First-principles data

formula  system  method  remark  N_contacts/A for N(film)–Pt(electrode) [per nm²]  smallest interatomic separation between film-side N and electrode-side Pt [Å]  average N(film)–Pt(electrode) contact distance [Å]  N_contacts/A for Sc(film)–Pt(electrode) [per nm²]  smallest interatomic separation between film-side Sc and electrode-side Pt [Å]  average Sc(film)–Pt(electrode) contact distance [Å]
shorted MIM capacitor with a wurtzite Al0.67Sc0.33N(0001) dielectric and Pt(111) electrodes  8 cation planes thick, ordered alloy with zigzag chains of the rarer cation, fcc Pt strained to fit the film, single domain, with 1 N added for each outermost cation at its top interface, polarized toward the top interface, at the interface that the polarization points away from  r²SCAN+rVV10  not checked against measurements  10.9  2.09  2.12  14.5  2.66  3.32